Computed values

Compound & Functional & Remark & Result \\
\hline
amorphous Si61La39 oxynitride with 20% N & r2SCAN+rVV10 & a learned potential made the glass; this method failed its lab check; its conductivities tend to be low & Allen-Feldman thermal conductivity (600 K) 0.780 W/(m K) \\
As–Sb–Te–Se glass (5 at.% As, 25 at.% Sb, 45 at.% Te and 25 at.% Se) & r2SCAN+rVV10 & a learned potential made the glass; this method failed its lab check; its conductivities tend to be low & Allen-Feldman thermal conductivity (100 K) 0.138 W/(m K); Allen-Feldman thermal conductivity (150 K) 0.143 W/(m K); Allen-Feldman thermal conductivity (200 K) 0.146 W/(m K); Allen-Feldman thermal conductivity (250 K) 0.147 W/(m K); Allen-Feldman thermal conductivity (400 K) 0.148 W/(m K); Allen-Feldman thermal conductivity (500 K) 0.148 W/(m K) \\